DFT results

[G0W0@HSE06 with spin-orbit coupling] lithium tin sulfide Li2Sn3S4 in R-3m, start: HSE06: margin of the class by G0W0 = 0.12 eV, inversion energy by G0W0 (negative if inverted) = -1.04 eV, lasting inversion energy by G0W0 = -0.12 eV
[G0W0@HSE06 with spin-orbit coupling] Bi6Po2Te4Se3 in C2/m, start: HSE06: margin of the class by G0W0 = 0.48 eV, inversion energy by G0W0 (negative if inverted) = -0.48 eV, lasting inversion energy by G0W0 = -0.48 eV
[G0W0@HSE06 with spin-orbit coupling] LiZnIn3Bi4 intermetallic in P-43m, start: HSE06: margin of the class by G0W0 = 1.51 eV, inversion energy by G0W0 (negative if inverted) = -1.51 eV, lasting inversion energy by G0W0 = -1.51 eV
[G0W0@HSE06 with spin-orbit coupling] CaSnGe2Se4 in P4/mmm, start: HSE06: margin of the class by G0W0 = 0.13 eV, inversion energy by G0W0 (negative if inverted) = -1.09 eV, lasting inversion energy by G0W0 = -0.13 eV
[G0W0@HSE06 with spin-orbit coupling] CaMgPb intermetallic in P4/nmm, start: HSE06: margin of the class by G0W0 = 0.07 eV, inversion energy by G0W0 (negative if inverted) = 0.07 eV, lasting inversion energy by G0W0 = 0.07 eV
[G0W0's levels and their symmetry (from r²SCAN, with HSE06's spin-orbit coupling)] lead tin sulfide PbSnS2 in R-3m, start: r²SCAN: margin of the class by G0W0 = 0.02 eV, inversion energy by G0W0 (negative if inverted) = 0.02 eV
[G0W0@HSE06 with spin-orbit coupling] bismuth antimonide BiSb in Pmma, start: HSE06: margin of the class by G0W0 = 0.14 eV, inversion energy by G0W0 (negative if inverted) = -2.14 eV, lasting inversion energy by G0W0 = -0.14 eV
[G0W0@HSE06 with spin-orbit coupling] SbAs in R-3m, start: HSE06: margin of the class by G0W0 = 0.38 eV, inversion energy by G0W0 (negative if inverted) = -1.96 eV, lasting inversion energy by G0W0 = -0.38 eV